crystal & space group & system & method & remark & result \\
\hline
Zr$_{3}$NbC$_{2}$N$_{2}$ & R$\bar{3}$m, #166 & - & r²SCAN & - & lattice constant a 3.248 Å; lattice constant c 31.77 Å; density 7.183 g/cm³; mean distance to the nearest neighbour 2.280 Å; shortest distance between two atoms 2.269 Å \\
InSbS & C2/m & Se substituting for S, 1 in 12 & HSE06+D3(BJ) & doubtful: it includes the strain energy of another functional's geometry & substitution energy 0.22 eV \\